Computed values

formula  system  functional  remark  initial-state O 1s binding-energy shift (relative to its element's mean in the defect-free film) [eV]  initial-state O 1s binding-energy shift (relative to the same atom without the defect) [eV]
amorphous phase of InGaZnO<sub>4</sub> (3 K/ps quench)  O atom (bonded to 2 Ga and 2 Zn; 3.27 Å from the defect) at an O vacancy holding one H (charge -1; as H on metal; the missing O was bonded to 2 In, 1 Ga and 1 Zn; nearest metals In at 1.3 Å, In at 2.1 Å, Ga at 2.3 Å, Zn at 2.7 Å and Ga at 3.4 Å)  r2SCAN  not checked against measurements; a learned potential made the glass; metals trap two of the electrons, and in HSE06 such forms are almost never as stable as charge +1; without the cell's charged background, about 0.2 eV higher per unit of positive charge; with the core hole its sign may differ  1.10  0.49
amorphous In-Ga-Zn-O (In:Ga:Zn = 10:1:1)  O atom (bonded to 3 In and 1 Ga; 3.21 Å from the defect) at interstitial H (charge +1; as a hydroxyl; nearest metals In at 2.5 Å, In at 2.6 Å, In at 2.8 Å, In at 2.9 Å and In at 2.9 Å)  r2SCAN  not checked against measurements; a learned potential made the glass; the structure isn't a minimum in HSE06; includes a lasting rearrangement of the glass; without the cell's charged background, about 0.2 eV higher per unit of positive charge; with the core hole its sign may differ  0.26  -0.04
amorphous In-Ga-Zn-O (In:Ga:Zn = 3:1:2)  O atom (bonded to 1 In and 2 Ga; 2.71 Å from the defect) at interstitial H (charge +1; as a hydroxyl; nearest metals Zn at 2.5 Å, Ga at 2.5 Å, In at 2.6 Å, In at 2.8 Å and In at 2.9 Å)  r2SCAN  not checked against measurements; a learned potential made the glass; without the cell's charged background, about 0.2 eV higher per unit of positive charge; with the core hole its sign may differ  0.15  -0.32
amorphous In-Ga-Zn-O (In:Ga:Zn = 5:1:6)  O atom (bonded to 1 Ga and 3 Zn; 3.74 Å from the defect) at interstitial H (charge -1; as a hydroxyl; nearest metals Zn at 2.4 Å, Zn at 2.5 Å, In at 2.5 Å, Zn at 2.5 Å and In at 2.9 Å)  r2SCAN  not checked against measurements; a learned potential made the glass; metals trap two of the electrons, and in HSE06 such forms are almost never as stable as charge +1; includes a lasting rearrangement of the glass; without the cell's charged background, about 0.2 eV higher per unit of positive charge; with the core hole its sign may differ  0.17  0.03
amorphous In-Ga-Zn oxide (In:Ga:Zn = 5:1:3)  O atom (bonded to 3 In; 3.00 Å from the defect) at an O vacancy (charge +2; the missing O was bonded to 3 In; nearest metals In at 2.3 Å, In at 2.6 Å, In at 2.6 Å, Zn at 2.9 Å and In at 2.9 Å)  r2SCAN  not checked against measurements; a learned potential made the glass; without the cell's charged background, about 0.2 eV higher per unit of positive charge; with the core hole its sign may differ  0.29  0.32
amorphous In-Ga-Zn-O (In:Ga:Zn = 1:3:2)  O atom (bonded to 2 Ga and 1 Zn; 3.59 Å from the defect) at interstitial H (charge -1; as a hydroxyl; nearest metals Zn at 2.4 Å, Zn at 2.5 Å, Ga at 2.5 Å, Zn at 2.8 Å and In at 3.1 Å)  r2SCAN  not checked against measurements; a learned potential made the glass; metals trap two of the electrons, and in HSE06 such forms are almost never as stable as charge +1; includes a lasting rearrangement of the glass; without the cell's charged background, about 0.2 eV higher per unit of positive charge; with the core hole its sign may differ  -0.32  -0.54
glassy Ga<sub>2</sub>O<sub>3</sub>  O atom (bonded to 3 Ga; 2.98 Å from the defect) at an O vacancy (charge +2; the missing O was bonded to 2 Ga; nearest metals Ga at 2.4 Å, Ga at 2.7 Å, Ga at 3.0 Å, Ga at 3.3 Å and Ga at 3.5 Å)  r2SCAN  not checked against measurements; a learned potential made the glass; without the cell's charged background, about 0.2 eV higher per unit of positive charge; with the core hole its sign may differ  0.14  0.34
amorphous In-Ga-Zn oxide (In:Ga:Zn = 2:1:1)  O atom (bonded to 1 In, 1 Ga and 1 Zn; 3.27 Å from the defect) at interstitial H (charge -1; as H on metal; nearest metals Ga at 1.6 Å, In at 2.1 Å, Ga at 2.9 Å, Ga at 3.3 Å and Ga at 3.7 Å)  r2SCAN  not checked against measurements; a learned potential made the glass; usually not the lowest form at this charge; includes a lasting rearrangement of the glass; without the cell's charged background, about 0.2 eV higher per unit of positive charge; with the core hole its sign may differ  0.12  -0.01